a (100)-oriented orthorhombic antiperovskite Sr3SiO surface (2 Sr termination above Si, from the bulk band edges) was studied in HSE06, where its ionization energy equals 1.75 eV.
Within r²SCAN, a (103)-oriented Sr2Cu2CoO2Se2 surface (I4/mmm, No. 139) (CoO termination above SrCu, from the bulk band edges) is found to have an ionization energy of 3.99 eV.
The (11-1) surface of petedunnite (CaZnSi2O6) (C2/c) (ending in Si over 2 O, from the bulk band edges) was studied in r²SCAN, where its ionization energy equals 7.01 eV.
Within r²SCAN, a (010)-oriented CrVO4-type InPO4 surface (half a layer of In termination above 2 O, from the bulk band edges) is found to have an ionization energy of 8.93 eV.